{"compound": "amorphous InGaZnO4 quenched at 3 K/ps", "system": "O atom (bonded to 1 In, 1 Ga and 1 Zn at 1.84 to 2.19 Å), non-defective cell, melt-quench realization 1", "method": "LAK on r²SCAN geometries", "remark": "such values missed their lab check; a learned potential made the glass", "oxygen-17 quadrupolar coupling C_Q [MHz]": -2.36}